Simulation summary

* Ga dangling bond back-bonded to three N atoms near the interface of Si3N4 on the polar faces of Al0.25Ga0.75N, 0.6 Å into the Al0.25Ga0.75N from interface 1, the metal face, (0001), of Al0.25Ga0.75N against Si3N4, total charge 0, reaction: among the atoms of Ga• + HF, a step that breaks Al-H and N-H and forms H-H: r2SCAN meta-GGA (remark: one path at one site in one model; a more direct path may be much lower; a carrier stays in the bands, so the reacting atoms have another charge; only H's modes are counted; not checked against measurements) zero-point correction to the forward barrier (with hydrogen) -0.119 eV, zero-point correction to the forward barrier (with deuterium) -0.084 eV, zero-point correction to the reverse barrier (with hydrogen) -0.026 eV, zero-point correction to the reverse barrier (with deuterium) -0.019 eV, zero-point correction to the reaction energy (with hydrogen) -0.093 eV, zero-point correction to the reaction energy (with deuterium) -0.066 eV
* amorphous InGaZnO4 cooled from the melt at 3 K/ps, In atom (neighbours O at 2.15, 2.20, 2.27, 2.28, 2.32 and 2.42 Å; nearest metal Zn at 3.16 Å; 2.58 Å from the defect) at an O vacancy (charge +1; the missing O was bonded to 3 In and 1 Zn; nearest metals In at 2.1 Å, Zn at 2.2 Å, In at 2.6 Å, In at 3.1 Å and In at 3.3 Å): LAK on r2SCAN geometries (remark: a learned potential made the glass; it may ionize in a larger cell; this form is never the stable one in HSE06) net s spin on the atom (in its PAW sphere) 0.017 electrons, net p spin on the atom (in its PAW sphere) 0.004 electrons, net d spin on the atom (in its PAW sphere) 0.001 electrons
* 180° domain wall on the (21-30) plane in wurtzite BN, IDB* wall with one kink per 2.5 unit cells, moving by kink propagation: LDA on r2SCAN+rVV10 geometries (remark: not checked against measurements) wall energy 983.3 mJ/m², barrier for the whole wall to move one step 646.8 mJ/m²
* Si-I, C_i-Al_Si, charge 0, spin 1/2, about C2v symmetry, nucleus: Si with 4 Si at 2.35 to 2.36 Å, 8.95 Å from the atom with the most spin, mean of 4 alike: HSE06 hybrid DFT (remark: rough, as it's sensitive to the k-mesh; the isotropic part lacks core polarization) isotropic ²⁹Si hyperfine coupling a -4.40 MHz, axial ²⁹Si hyperfine coupling b (A∥ = a + 2b) -0.22 MHz
* OH-terminated amorphous HfO2 (6.7 OH nm⁻²), reaction APTES → Si(OEt)2(C3H8N)* + OEt* (with further changes of bonds; APTES = (3-aminopropyl)triethoxysilane), 1.19 nm² supercell: optB88-vdW//r2SCAN+rVV10 (remark: r2SCAN+rVV10 missed its lab check on barriers; a lower path may exist; one patch of a glass that a learned potential made) activation barrier (from the adsorbed state) 0.87 eV, transition-state energy (relative to the separated reactants) -1.29 eV
* the reaction 2 Ni(dmap)2(g) + SiH3N(CH3)2(g) → Ni2Si(s) + 4 CH3N(CH3)CH2C(CH3)O(g) + CH3NCH2(g) + 4 H2(g), dmap: 1-dimethylamino-2-propoxide: RPBE//rev-vdW-DF2 (remark: this method missed its lab check, putting depositions too far uphill) electronic reaction energy -0.03 eV, reaction free energy with each gas at 1 bar (200 °C) -5.89 eV, reaction free energy with each gas at 1 bar (300 °C) -6.93 eV, reaction free energy with each gas at 1 bar (400 °C) -7.96 eV
* gaseous Zr(MeCp)2Me, name: methylbis(methylcyclopentadienyl)zirconium: r2SCAN-D4//ωB97X-D3(BJ) (remark: not checked against measurements; a ground state's spin is unsure) adiabatic electron affinity 0.21 eV, anion vertical detachment energy 0.26 eV
* amorphous HfO2/amorphous SiO2 heterostructure, O atom (bonded to 3 Hf at 1.99 to 2.07 Å; 3.7 Å from the defect's centre; 3.3 Å into the amorphous HfO2 from the interface) at an O vacancy (charge 0; 5.5 Å into the amorphous HfO2 from the interface) in a stack: HSE06 ΔSCF (remark: atoms' shifts narrowly missed their lab check; one small model of the interface) core-level O 1s binding-energy shift (relative to the same atom without the defect) -0.05 eV